When the reaction MoF₅(g) + 13/4 SiH₃N(CH₃)₂(g) → MoSi₂(s) + 5/4 SiF₄(g) + 13/4 HN(CH₃)₂(g) + 13/4 H₂(g) is calculated with RPBE//rev-vdW-DF2 (remark: this method missed its lab check, putting depositions too far uphill), the reaction energy (electronic) is -6.32 eV, the Gibbs reaction energy at 200 °C, all gases at 1 bar each is -7.69 eV, the Gibbs reaction energy at 300 °C, all gases at 1 bar each is -7.99 eV and the Gibbs reaction energy at 400 °C, all gases at 1 bar each is -8.30 eV.
We ran HSE06+D3(BJ)//r2SCAN+rVV10 on a supported Al_4 cluster on a single layer of MoSe₂ (lowest form found, unreacted with the surface) (remark: the same calculation in r2SCAN+rVV10 missed its lab check) and found that its average adatom–adatom binding energy per atom of the cluster, isolated-adatom reference (positive = attractive) is 0.53 eV, its binding energy per atom relative to free atoms (positive = bound) is 2.19 eV and its energy required to break up into separate 2- and 2-atom clusters on the surface is 2.00 eV.
We ran HSE06 hybrid DFT on Re on Ti's site in rutile TiO2 (P42/mnm) (remark: this charge state isn't settled) and found that its shortest Re–O bond length, q = 0 is 2.00 Å and its Re dopant offset from the lattice site at q = 0 is 0.00 Å.
When Re on Mg's site in MgO (Fm-3m) (net spin 3 μB at charge +2 and 2 μB at charge +1) is calculated with HISS (remark: the carrier changes its orbital on the way; from an extrapolated curve; such barriers missed their lab check, and real ones can be far lower), the classical barrier for electron capture at charge state +2 (configuration-coordinate diagram) is 1.08 eV.
When ScN (Fm-3m) (in shear on (110) along [1-10], other stresses relaxed) is calculated with r2SCAN meta-GGA (remark: past the first instability in r2SCAN), the stored elastic energy under 28% shear deformation is 303.4 meV per atom, the stored elastic energy under 31.5% shear deformation is 357.8 meV per atom and the stored elastic energy under 35% shear deformation is 410.7 meV per atom.
We ran r2SCAN+rVV10//rev-vdW-DF2 on Ru(chd)(CO)3 adsorbed on Al/Ru-terminated RuAl(110) (chd: 1,3-cyclohexadiene) (remark: the same calculation in rev-vdW-DF2 missed its lab check on binding energies; the slab's lower magnetic state isn't used) and found that its Gibbs adsorption energy within the harmonic approximation at 200 °C and 10 Pa is -2.75 eV, its Gibbs adsorption energy within the harmonic approximation at 300 °C and 10 Pa is -2.41 eV and its Gibbs adsorption energy within the harmonic approximation at 400 °C and 10 Pa is -2.08 eV.
We ran r2SCAN meta-GGA on an O atom (bonded to 3 In and 1 Zn; 3.58 Å from the defect) at an O vacancy holding two H (charge 0; as two H on metals; the missing O was bonded to 1 In and 3 Zn; nearest metals In at 2.0 Å, Zn at 2.1 Å, Zn at 2.1 Å, Zn at 2.3 Å and In at 3.3 Å) in amorphous In-Zn oxide (In:Zn = 1:3) (remark: such values missed their lab check; a learned potential made the glass) and found that its ¹⁷O quadrupole coupling C_Q (eQV_zz/h) is 3.92 MHz and its quadrupolar asymmetry is 0.35.
When Hf on Y's site next to interstitial H in cubic Y2O3 (Ia-3) (charge +1, spin 1/2, on the Y site with 6 O at a mean 2.28 Å, about C1 symmetry, nucleus: O with 4 Y at 2.24 to 2.32 Å and 1 H at 2.55 Å, 2.55 Å from the atom with the most spin) is calculated with HSE06 hybrid DFT (remark: this charge is never the stable one), the ¹⁷O hyperfine coupling (Axx + Ayy + Azz)/3 is -11.6 MHz, the ¹⁷O anisotropic hfi parameter (A∥ − a)/2 is -7.63 MHz, the ¹⁷O quadrupolar coupling constant CQ is -1.04 MHz, the η_EFG is 0.12, the Voronoi atomic spin population ρ is 0.043 electrons and the atomic s spin population ρs (PAW sphere) is 0.002 electrons.